Compound & Symmetry & Case & Theory & Remark & Binding energy of interstitial Br to the vacancy (positive if they attract, without zero-point energy) [eV] & Binding energy of interstitial Br to the vacancy (positive if they attract, with zero-point energy from r2SCAN) [eV] \\
\hline
Ni2Si & Pnma & Br trapped at a vacancy of Si, Br next to 10 Ni & r2SCAN+rVV10 on rescaled r2SCAN geometries & not checked against measurements; the whole cell distorts with the interstitial, so it may depend much on the cell's size; the small cell strains the interstitial, raising its energy & 5.31 & 5.31 \\